Computed values

With MACE-MPA-0 (machine-learned potential), we obtain for ZnSiSe3 in R3c (on the lattice of ZnSiS3) a C44 of 15.18 GPa.